Calculated properties

Within r2SCAN meta-GGA, chalcopyrite copper gallium ditelluride (remark: no self-trapped carrier was found) is found to have a self-trapping energy of the hole polaron of 0.00 eV.
calcite calcium carbonate was studied in r2SCAN (on a learned potential's structures, which DFT didn't relax again where its forces were small, with any size correction from that potential's own relaxations), where its copper interstitial migration energy along the most favorable pathway equals 0.39 eV.
Within r2SCAN meta-GGA, Sr2PdTl3 (space group Cm) is found to have an E_f of -0.51 eV atom⁻¹.
Within r2SCAN+rVV10, stannite Ag2ZnGeS4 is found to have a mean atomic volume of 21.1 Å³ per atom.